First-principles data

1. BN2Zr4 (P4122, No. 91), (110) surface, slab: large: the study of adsorption in BEEF-vdW (on RPBE's structures) spread of the adsorption energy of CO over BEEF-vdW's ensemble 0.40 eV
2. Pt2Ge (I4/mmm), (101) surface, slab: large: the study of adsorption in BEEF-vdW (on RPBE's structures) spread of the adsorption energy of CO over BEEF-vdW's ensemble 0.11 eV